Within RPBE//r2SCAN+rVV10, an inhibitor layer of 2,2,6,6-tetramethyl-3,5-heptanedione (enol) (bound by Hthd → C11H19O2* + ½ H2) on bare TiN(100) surface (cell footprint 1.78 nm²) (remark: r2SCAN+rVV10 missed its lab check on layers' densities and losses) is found to have a number of molecules per unit area at saturation (until sites run out or further molecules gain over 1.5 eV less than the first) of 1.7 molecules per nm².
Within optB88-vdW//r2SCAN+rVV10, an inhibitor layer of (dimethylamino)dimethyl(octyl)silane (bound by SiMe2(nOct)(NMe2) + H* → SiC10H23* + C2H7N) on a-HfO2 slab with 6.7 surface OH per nm² (cell footprint 1.19 nm²) (remark: r2SCAN+rVV10 missed its lab check on layers' densities and losses; one patch of a glass that a learned potential made; sensitive to the site; this layer may not form) is found to have a number of molecules per unit area at saturation (until sites run out or further molecules gain over 1.0 eV less than the first) of 3.3 molecules per nm².
An inhibitor layer of 1,2-ethanedithiol (bound by ethanedithiol → C2H5S2* + ½ H2) on clean W(110) (cell footprint 1.48 nm²) was studied in rev-vdW-DF2//r2SCAN+rVV10 (remark: r2SCAN+rVV10 missed its lab check on layers' densities and losses; a denser layer of further products may form), where its number of molecules per unit area at saturation (until sites run out or further molecules gain over 2.0 eV less than the first) equals 3.4 molecules per nm².
An inhibitor layer of dichlorodimethylsilane (bound by SiMe2Cl2 → SiC2H6Cl* + Cl*) on bare Cu(111) (1.48 nm² cell) was studied in optB88-vdW//r2SCAN+rVV10 (remark: r2SCAN+rVV10 missed its lab check on layers' densities and losses; this layer may not form), where its number of molecules per unit area at saturation (until sites run out or further molecules gain over 0.5 eV less than the first) equals 2.0 molecules per nm².